Calculated properties

Compound	Method	Remark	(+/0) charge transition level above the VBM [eV]	(+/0) charge transition level below the CBM [eV]	Defect level ε(+1/0) with respect to the vacuum level [eV]	(0/-) charge transition level above the VBM [eV]	(0/-) charge transition level below the CBM [eV]	Defect level ε(0/-1) with respect to the vacuum level [eV]
substitutional F at one S site next to a vacant S site in the same S plane of freestanding single-layer 2H-WS2	r2SCAN+rVV10	such values missed their lab check	0.77	1.20	-5.18	1.76	0.22	-4.20